## amorphous In-Ga oxide (In:Ga = 1:2), O atom (bonded to 2 In and 2 Ga at 1.93 to 2.25 Å), defect-free, quenched sample 6
r2SCAN with semicore states results
remark: such values missed their lab check; a learned potential made the glass
¹⁷O quadrupolar coupling constant C_Q: 3.07 MHz